Calculated properties

We ran r²SCAN+U on CuPd₂O₄ (copper palladium oxide) (space group Fd3̄m) and found that its calculated band gap is 0.00 eV.

We ran DFT-r2SCAN on CaIrSi₃ (calcium iridium silicide) (space group I4mm) and found that its permittivity at 633 nm (ε1) is -8.9 and its permittivity at 633 nm (ε2) is 19.

We ran r²SCAN+U shifted to the HSE06 gap on PmMo₃B₄O₁₂ (space group R32) and found that its refractive index at 589 nm (across c) is 2.03 and its refractive index at 589 nm (along c) is 1.96.

We ran DFT-r2SCAN on La₄Sn₂Sb (lanthanum tin antimonide) (space group I4̄2d) and found that its calculated band gap with spin-orbit coupling is 0.00 eV.

When PrNi₂P₂ (praseodymium nickel phosphide) (space group I4/mmm) is calculated with DFT-r2SCAN, the states at the Fermi level is 0.34 per eV per atom.

When Sr₂LaBiO₆ (strontium lanthanum bismuth oxide) (space group C2/m) is calculated with DFT-r2SCAN, the elastic constant (C44) is 65.9 GPa, the elastic constant (C55) is 58.6 GPa, the elastic constant (C66) is 18.8 GPa, the elastic constant (C15) is 5.2 GPa, the elastic constant (C25) is -12.1 GPa and the elastic constant (C35) is -18.0 GPa.

We ran r²SCAN+rVV10 on TlCa₂PuBr₈ (thallium calcium plutonium bromide) (space group P2/m) and found that its electron density of states mass is 10 m_e, its effective density of conduction states at 300 K is 8.5e+20 per cm³, its distance to the next conduction band of its spin is 0.02 eV, its distance to the conduction bottom of the other spin is 1.64 eV, its hole density of states mass is 12 m_e and its effective density of valence states at 300 K is 1.1e+21 per cm³.

We ran DFT-r2SCAN on LaNi₂Sb₂ (lanthanum nickel antimonide) (space group C2/m) and found that its plasma frequency is 3.92 eV, its rms Fermi velocity is 5.18 ×10⁵ m/s, its resistivity times mean free path is 17.0 ×10⁻¹⁶ Ω m², its lowest plasma frequency is 3.51 eV, its highest plasma frequency is 4.17 eV and its resistivity times mean free path along best axis is 15.0 ×10⁻¹⁶ Ω m².